DFT results

A randomly mixed alloy of CdTe0.257Se0.743 (F-43m, #216) was studied in r2SCAN+rVV10, where its energy of formation equals -0.66 eV/atom.